First-principles data

formula, symmetry, system, theory, theoretical minimum direct band gap [eV], lab value
hexagonal CuAlS2, P63/mmc, +1.2% uniaxial strain along [11-20], r²SCANh, 2.639, "unstrained CuAlS2 (chalcopyrite, I-42d): band gap = 3.5 eV (298 K)"